Simulation summary

formula	space group	system	method	remark	total magnetization of the cell [μ_B]	largest local magnetic moment (spin contribution) [μ_B]
anatase titanium(IV) oxide	I4₁/amd	Gd_Ti, 1 in 10	PBEsol	-	6	6.729
orthorhombic lithium nickel phosphate	Cmcm	Ge_P, 1 in 6	LDA+U	doubtful: the moment doesn't fit the electron count, so bands are partly filled on this k-mesh	12.5	1.755